Computed values

GGA-PBEsol gives HfO<sub>2</sub> in space group Pca2₁ (No. 29) (+2% biaxial strain in the (101) plane of the film) (remark: not checked against measurements) a mean static permittivity (at fixed strain) of 24.7, a static permittivity normal to the film (at fixed strain) of 21.6, a mean optical permittivity of 5.13, a static permittivity along the long axis a (at fixed strain) of 20.9, a static permittivity along b (at fixed strain) of 28.6 and a static permittivity along the polar axis c (at fixed strain) of 24.5.
r²SCAN gives a free-standing [100] nanowire (d = 0.79 nm) of elemental tantalum [Im-3m, #229] (9 atoms per period) a share of the bulk's bonds lost in the ideal cut (bonds of up to 3.44 Å) of 35 % and a share of undercoordinated atoms in the ideal cut of 89 %.
r²SCAN predicts that Al<sub>Zn</sub>–O<sub>i</sub> in indium gallium zinc oxide [P2/m, #10] (Ga and Zn in ordered rows, defect charge +1, O site: O–Ga 1.89–1.90 Å (×2), O–Zn 1.99–2.34 Å (×2)) has a Bader charge of O (one atom 2.8 Å from the defect's centre) of -1.41 e, a Bader charge of Zn (one atom 3.0 Å from the defect's centre) of 1.32 e, a Bader charge of Ga (one atom 3.0 Å from the defect's centre) of 1.90 e, a Bader charge of Ga (one atom 3.2 Å from the defect's centre) of 1.94 e, a Bader charge of O (one atom 3.3 Å from the defect's centre) of -1.29 e and a Bader charge of Ga (one atom 3.3 Å from the defect's centre) of 1.93 e.
r²SCAN gives borosilicate glass with 4 B per 15 Si and one extra Zn atom (for q = +1, averaged over cells with only the lowest-energy site of each counted) (remark: the glass is a bond-switching model) a Bader charge of Zn of 0.82 e and a net spin moment of 1 μB.
rev-vdW-DF2 predicts that the dissociation of cyclo[CH(SiH)CHCHCHCH]* into cyclo[CH(Si)CHCHCHCH]* and H* on the Si-terminated PtSi(011) surface (axes b < a < c) (remark: this method missed its lab check) has an activation barrier from the adsorbed reactant of 0.49 eV.
r2SCAN + Boltzmann transport with a constant mean free path predicts that Mg<sub>2</sub>Ir<sub>5</sub>GeB<sub>2</sub> [P4/mbm, #127] (relaxed using the r2SCAN functional) (remark: this method missed its lab check; the bands' parts of the mean Hall coefficient nearly cancel, so unequal scattering could change even its sign; so anisotropic that a polycrystal's value can lie far from the mean) has an apparent carrier density from the size of the mean Hall coefficient at 295 K of 7.13 ×10²² cm⁻³ and a Hall mobility at 295 K per nm of mean free path of 0.327 cm²/(V s).
harmonic transition-state theory on r2SCAN+rVV10//rev-vdW-DF2 gives the reaction cyclo[C(CH2CH3)(O)CHCHCHCHCH]* → PhEt* + O* on Mo(321) (PhEt: ethylbenzene) (remark: the same calculation in rev-vdW-DF2 missed its lab check on barriers) a log10 of the forward rate constant in s⁻¹ (200 °C) of 9.3, a log10 of the forward rate constant in s⁻¹ (300 °C) of 9.9, a log10 of the forward rate constant in s⁻¹ (400 °C) of 10.3 and a log10 of the backward rate constant in s⁻¹ (300 °C, per site at unit coverages) of -5.1.
ωB97X-D3(BJ) gives gaseous InCl(OH2)⁻ (doublet, in loosely held pieces, anion of: aquachloroindium) a In-Cl distance of 2.579 Å and a In-O distance of 3.764 Å.
r2SCAN+rVV10//rev-vdW-DF2 predicts that OH adsorbed on the O-precovered Al-terminated θ-CuAl<sub>2</sub>(001) surface (13.7 O atoms/nm²) (slab cell with a surface area of 1.46 nm²) (remark: the same calculation in rev-vdW-DF2 missed its lab check on clean surfaces; the surface itself rearranges; the layer rearranges into a lower form than its reference; the layer has a lower arrangement that the search missed; may include a further rebuilding of the surface) has a formation energy (against H2O(g) and H2(g)) of -2.29 eV and a change in adsorption energy from the clean surface (positive if weaker) of -0.55 eV.
r²SCAN gives an extra Mo atom in amorphous WN (relaxed from the largest voids, mean over sites) (remark: a learned potential made the glass) a Bader charge of Mo (at the easiest hop's saddle) of 1.33 e, a Bader volume of Mo (at the easiest hop's saddle) of 13.4 Å³, a magnetic moment of Mo (at the easiest hop's saddle) of 0.2 μB and a distance from Mo to its nearest atom (at the easiest hop's saddle) of 2.00 Å.
a collision-limit estimate on ωB97M-V//PBE0-D3(BJ) gives the gas-phase reaction Hf(MeCp)(NEt2)3 → Hf(MeCp)(NEt2)2 + NEt2 (remark: not checked against measurements) a log10 of an upper bound on the high-pressure rate constant in s⁻¹ (200 °C) of -19.8, a log10 of an upper bound on the high-pressure rate constant in s⁻¹ (300 °C) of -12.7 and a log10 of an upper bound on the high-pressure rate constant in s⁻¹ (400 °C) of -7.7.
transition-state theory on r2SCAN+rVV10 predicts that the reaction Si-OH + H2O → Si-OH + H2O of one molecule with one Si-OH bond in Si<sub>36</sub>O<sub>75</sub>H<sub>6</sub> model of amorphous SiO<sub>2</sub> with a 1:6 OH-to-Si ratio (single site chosen for a low-energy product: bond length 1.62 Å, Si under attack bound to 4 O, departing O bound to 1 H and 1 Si with a bond angle of 116°) (remark: not checked against measurements; the glass is a bond-switching model; leaves out any barrier to the bond's final parting; no tunnelling or back reaction) has a log10 of the prefactor in s⁻¹ (including the zero-point term, 25 °C) of 14.8, a log10 of the rate constant in s⁻¹ (once the molecule is beside the bond, 400 °C) of 6.9, a log10 of the rate per bond in s⁻¹ (in equilibrium with the gas at 1 bar, 400 °C) of -1.9, a log10 of the prefactor in s⁻¹ (including the zero-point term, 400 °C) of 13.8, a log10 of the rate constant in s⁻¹ (once the molecule is beside the bond, 900 °C) of 9.5 and a log10 of the rate per bond in s⁻¹ (in equilibrium with the gas at 1 bar, 900 °C) of 0.8.
rev-vdW-DF2 gives the reaction cyclo[C(CH3)CH2CH2CH2CH2]* → cyclo[C(CH3)CH2CH2CH2CH]* + H* on Ir(111) a C-H distance in the transition state (breaking bond) of 1.42 Å, a magnitude of the transition state's imaginary frequency (rigid slab) of 578 cm-1, a net Bader charge on the adsorbate in the transition state of 0.05 e and a zero-point correction to the forward barrier of -0.08 eV.
GGA-PBEsol gives the band of the Si-O stretch of OH bonded to Si (mixed with the motion of the slab's own bonds; bend of OH bonded to Si; the lower in wavenumber of 2 such; one mode per cell) at the reacting site after the step O-H* + SiH3(NiPr2) → O-SiH3* + HNiPr2 on amorphous SiO<sub>2</sub> surface with 4.1 OH groups per nm² (1.5 nm² per periodic cell) (remark: one small patch, and a learned potential made the glass; the product may have lower forms) a mean length of the stretching bonds of 1.643 Å.
r2SCAN-D4//ωB97X-D3(BJ) gives electron-impact ion-pair formation of Sb⁺ and Br⁻ from gas-phase SbBr (remark: not checked against measurements; an atom's spin-orbit lowering may be too small) a thermochemical threshold energy at 0 K of 8.30 eV.
PBE0-D3(BJ) gives the gas-phase reaction PH2(tBu) + H2O → PH(tBu)(OH) + H2 (remark: not checked against measurements; the barrier from the reactants' complex may be much higher) an activation enthalpy at 298 K (one step, from separated reactants) of 243.4 kJ/mol and an activation entropy at 298 K and 1 bar (one step, from separated reactants) of -151 J/(mol K).
r²SCAN predicts that a single H substituting for one O in amorphous Sn–Zn oxide of composition Sn:Zn = 1:2 (charge state -1, H bonded to two Zn atoms (1.62 and 1.78 Å), closest O 2.37 Å away from H) (remark: a learned potential made the glass; this method's wavenumbers just missed their lab check) has a highest harmonic wavenumber of H of 1565 cm-1 and a Bader charge of H of -0.44 e.
HSE06-D3(BJ)//r2SCAN+rVV10 predicts that the reaction Pb(CH3)* + F* → Pb vacancy + PbF(CH3)(g) at a top Pb atom (originally bonded to 7 F) on (111) crystal plane of beta-phase PbF<sub>2</sub>, as a surface (1.35 nm² slab cell) (remark: not checked against measurements; the vacancy's form may be peculiar to r2SCAN+rVV10) has a desorption energy of the etch product of 2.04 eV.
r²SCAN gives N on O's site in a stack of amorphous SiO<sub>2</sub> between Ru(0001) electrodes with 1.1 more O per nm² (in amorphous SiO<sub>2</sub>, 4.4 Å from the outermost electrode layer at interface 1, site with 2 Si nearest neighbours, areal density 10.5×10¹³ cm⁻²) (remark: one site in one model) a number of Bader electrons that the electrode gains from the defect of -0.41, a Bader charge of the N atom of -2.14 e and a length of the N atom's shortest bond, to Si of 1.65 Å.
HSE06 on r2SCAN+rVV10 geometries gives Ge-substituted Pca2₁ ZrO<sub>2</sub>, 6.25% of cation sites ((001) film, biaxial strain ε = -2%, one quasi-random cation arrangement in a Zr<sub>30</sub>Ge<sub>2</sub>O<sub>64</sub> cell) (remark: not checked against measurements) a calculated band gap (counting any defect levels) of 5.38 eV.
GGA-PBEsol predicts that nitrogen at the Σ7 (321)[-111] symmetric tilt grain boundary in fcc rhodium (1 solute atom per 0.81 nm²) (remark: the same calculation in r2SCAN missed its lab check) has a segregation energy from an interstitial site in bulk Rh (negative if bound) (most stable site) of -0.92 eV.
HSE06 ΔSCF gives an O atom (bonded to 2 Ga at 1.94 to 2.12 Å, 1 Zn at 2.05 Å and 1 In at 2.18 Å; 6.6 Å into the amorphous InGaZnO4 from the interface) in a stack of amorphous SiO2 on amorphous InGaZnO4 (remark: atoms' shifts narrowly missed their lab check; one small model of the interface) a core-level O 1s binding-energy shift (relative to the mean line inside the amorphous InGaZnO4) of 0.30 eV.
r2SCAN+rVV10 gives the etch step Br2(g) → Br (on 1 Mg) + Br (on 1 O) (Br2 breaking its Br-Br bond) on unpassivated MgO(100) surface (A<sub>cell</sub> = 1.41 nm²) (remark: the product is barely a minimum) a zero-point correction to the reaction energy (from the separated reactants to the product) of 0.01 eV.
harmonic transition-state theory on r2SCAN+rVV10//rev-vdW-DF2 gives the dissociation of adsorbed Al(CH<sub>3</sub>CH(CH<sub>2</sub>)CH<sub>3</sub>)2Cl into adsorbed Al(CH<sub>3</sub>CH(CH<sub>2</sub>)CH<sub>3</sub>)2 and Cl on Al-terminated Al<sub>3</sub>Ta(110) (remark: the same calculation in rev-vdW-DF2 missed its lab check on barriers; a pose with a barely broken bond is lower) a log10 of the forward rate constant in s⁻¹ (200 °C) of 8.1, a log10 of the forward rate constant in s⁻¹ (300 °C) of 8.9 and a log10 of the forward rate constant in s⁻¹ (400 °C) of 9.4.
B2GP-PLYP-D3(BJ)//ωB97X-D3(BJ) predicts that formation of a rearranged CH<sub>2</sub>BrCH<sub>2</sub>⁺ ion via e⁻ + C<sub>2</sub>H<sub>5</sub>Br → CH<sub>2</sub>BrCH<sub>2</sub>⁺ + H + 2e⁻ in the gas phase (parent molecule: bromoethane) (remark: this method's mean absolute error is over its lab check's limit) has a thermochemical threshold energy at 0 K of 11.75 eV.
DD-RSH-CAM gives B<sub>O</sub> in alpha-quartz germanium oxide (remark: a charge may not be stable; a further charge may be stable) a lowest stable charge of -3 e.
HISS predicts that Ga<sub>Ge</sub>–V<sub>Ge</sub> in alpha-germanium (net spin moment: 1 μB for charge -2, 0 μB for charge -3) (remark: this method missed its lab check) has a transition level above valence band (-2/-3) of 0.78 eV and a transition level below conduction band (-2/-3) of 0.28 eV.
r2SCAN+rVV10 on rescaled rev-vdW-DF2 geometries gives subsurface interstitial H under the Si-terminated Mo3Si(110) surface (1.5 H atoms/nm², most stable site 2.15 to 4.3 Å deep) (remark: the same calculation in rev-vdW-DF2 missed its lab check on pure metals) an absorption energy (H taken from gaseous ½ H2, negative if exothermic) of 0.93 eV and an energy relative to H on the surface of 1.02 eV.
r2SCAN+rVV10 predicts that the reaction B-N + H2O → B-OH + H-N of one molecule with one B-N bond in amorphous SiBCN with 8 at.% H (Si<sub>28</sub>B<sub>24</sub>N<sub>54</sub>C<sub>8</sub>H<sub>10</sub> model) (site: one bond selected for low TS energy, length: 1.45 Å, attacked B neighbours: 3 N, leaving N neighbours: 1 H + 2 B, angles to the bond at N: 104°, 118°) (remark: the glass is a bond-switching model; other bonds change too; this glass's gap and easiest reactions may be those of defects) has a zero-point correction to the energy of the molecule beside the bond before it reacts (relative to the free gas and the empty glass) of 0.15 eV.
ωB97M-V//ωB97X-D3(BJ) predicts that gaseous Si(NMe2)(OEt) (name: (dimethylamido)(ethoxo)silicon) has a change in the cation's energy on relaxing from the neutral's geometry of -0.58 eV.
scalar-relativistic r2SCAN gives an isolated neutral Se–Y atom pair (most stable electronic state found) a highest occupied orbital energy (0.3 Å apart) of -3.35 eV, a highest occupied orbital energy (0.35 Å apart) of -3.35 eV, a highest occupied orbital energy (0.4 Å apart) of -3.24 eV, a highest occupied orbital energy (0.45 Å apart) of -2.95 eV, a highest occupied orbital energy (0.5 Å apart) of -3.20 eV and a highest occupied orbital energy (0.6 Å apart) of -4.43 eV.
r2SCAN+rVV10 predicts that the reaction B(C2H5)3(g) → B(C2H5)2* + C2H5* (dissociative adsorption; B(C2H5)2 goes to the N atom and C2H5 to the In atom) at two bonded surface atoms (bare In and bare N) on InN(10-10) surface without adsorbates (in-plane supercell area 1.61 nm²) has a Bader charge of the reacting In atom at the transition state of 1.57 e, a Bader charge of the reacting N atom at the transition state of -1.72 e, a Bader charge of the reacting B atom at the transition state of 1.98 e and a Bader charge of the reacting C atom at the transition state of -0.51 e.